compound, space group, case, theory, remark, result
MoVS3Se, P1, -, LDA, -, mean density of states in a window of roughly ±0.4 eV centred on E_F 0.568 states/eV per atom
Ba2MgZn3Ga4, "P-4m2, No. 115", "neutral interstitial Ba, 30-atom cell, from the pure elements", PET-MAD-S 1.6 (machine-learned potential), -, E_f 3.06 eV
AgAl7, "R-3m, No. 166", "neutral interstitial Al, 32-atom cell, Ag-rich", mBEEF, doubtful: it includes the strain energy of another functional's geometry, E_f 2.98 eV
(110)-oriented Zr4Mn surface, "I4/m, No. 87", 11.0 Å film, GGA-PBEsol, -, mean density of states in a window of roughly ±0.2 eV centred on E_F 1.108 states/eV per atom
Ta4NbC4, I4/m, "(001) surface, 8.9 Å film", HSE06, -, computed energy band gap 0.00 eV
SrSn2Se3, Pmc21, "(010) surface, 11.0 Å film", HSE06, -, computed energy band gap 1.66 eV
ScGaAlN3, "P3m1, No. 156", "Pb on the Sc site, 1 in 4", r²SCAN, -, computed electronic gap between occupied and empty levels 0.000 eV
Ni3AgIn2, "P-6m2, No. 187", "neutral Ag-on-Ni antisite defect, 36-atom cell", HISS, -, mean density of states in a window of roughly ±0.4 eV centred on E_F 0.360 states/eV per atom